PBEsol+DMFT run on Nb5BaO8 (No. 83), neutral Va_Nb (4-fold site), calculated in a cell of 28 atoms finished: largest lasting moment of a d shell in the paramagnet = 0.065 μB, largest instantaneous moment of a d shell = 1.547 μB
PBEsol+DMFT run on CsCl-type CoTi, Sb_Ti, substitution level 1/16 finished: largest lasting moment of a d shell in the paramagnet = 0.603 μB, largest instantaneous moment of a d shell = 1.625 μB
PBEsol+DMFT run on D03 GaFe3 (No. 225), Sn_Ga, x_Sn = 25% finished: largest lasting moment of a d shell in the paramagnet = 2.408 μB, largest instantaneous moment of a d shell = 2.661 μB
PBEsol+DMFT run on CuTiSb (No. 139) finished: largest lasting moment of a d shell in the paramagnet = 0.216 μB, largest instantaneous moment of a d shell = 1.708 μB, mass enhancement of the quasiparticles = 1.216
PBEsol+DMFT run on VW2GeSi5 (Fmm2) finished: largest lasting moment of a d shell in the paramagnet = 0.244 μB, largest instantaneous moment of a d shell = 1.813 μB, mass enhancement of the quasiparticles = 1.139
PBEsol+DMFT run on GaInNi6N (No. 216) finished: largest lasting moment of a d shell in the paramagnet = 0.073 μB, largest instantaneous moment of a d shell = 1.031 μB, mass enhancement of the quasiparticles = 1.441
PBEsol+DMFT run on (10-10) CrV2B6 surface (No. 191), 4.4 Å slab finished: largest lasting moment of a d shell in the paramagnet = 0.238 μB, largest instantaneous moment of a d shell = 1.894 μB, mass enhancement of the quasiparticles = 1.218
PBEsol+DMFT run on SrCoTeO5 (C2/c), (110) surface, 10.4 Å film finished: largest lasting moment of a d shell in the paramagnet = 2.880 μB, largest instantaneous moment of a d shell = 2.907 μB
PBEsol+DMFT run on IrMoO5 (Amm2), V substituting for Mo, 1 in 4 finished: largest lasting moment of a d shell in the paramagnet = 0.104 μB, largest instantaneous moment of a d shell = 1.571 μB
PBEsol+DMFT run on Al3Rh (No. 63) finished: largest lasting moment of a d shell in the paramagnet = 0.029 μB, largest instantaneous moment of a d shell = 1.108 μB, mass enhancement of the quasiparticles = 1.016
PBEsol+DMFT run on VNbZrN (No. 99) finished: largest lasting moment of a d shell in the paramagnet = 0.489 μB, largest instantaneous moment of a d shell = 1.934 μB, mass enhancement of the quasiparticles = 1.286
PBEsol+DMFT run on Ga11Ti5 (No. 99), Cd_Ga (site 7 of 7), x_Cd = 4.55% finished: largest lasting moment of a d shell in the paramagnet = 0.201 μB, largest instantaneous moment of a d shell = 1.655 μB